| formula | space group | functional | E$_{hull}$ [meV atom⁻¹] | cohesion energy [eV atom⁻¹] | D$_{calc}$ [g cm⁻³] | E$_{form}$ (SOC) [eV atom⁻¹] |
|---|---|---|---|---|---|---|
| Ba$_{6}$Bi$_{2}$SbI$_{3}$ | C2/m | r2SCAN+rVV10 | 0.0 | 3.74 | 5.27 | -1.600 |